- cubic sodium tetrathioantimonate, sheared by +4.5% between the [001] and [110] axes: GW (G0W0@PBE) calculated smallest valence-to-conduction band gap at the same k-point 3.378 eV
- GaAlBN3 [Cmcm]: PBE0@PBE calculated smallest valence-to-conduction band gap at the same k-point 4.278 eV
- GaSe, sheet: PW91 calculated smallest valence-to-conduction band gap at the same k-point 1.896 eV
- lead monoselenide [Cmcm]: rev-vdW-DF2 calculated smallest valence-to-conduction band gap at the same k-point 0.737 eV [experiment: PbSe (rocksalt, Fm-3m): smallest direct gap 0.29 eV (300 K)]
- Ba4SrSn5O15 [P4/mmm]: LDA calculated smallest valence-to-conduction band gap at the same k-point 1.691 eV
- Ca4PdO6 [R-3c], (0001)-plane biaxial strain: -3.6%, cell clamped out of plane: r²SCAN calculated smallest valence-to-conduction band gap at the same k-point 2.200 eV
- GeSi3 [R3m], at a pressure of 2 GPa: B3PW91 calculated smallest valence-to-conduction band gap at the same k-point 2.337 eV
- double perovskite Ba2MgWO6 [Fm-3m], -3% uniaxial strain along [001]: PBE calculated smallest valence-to-conduction band gap at the same k-point 2.925 eV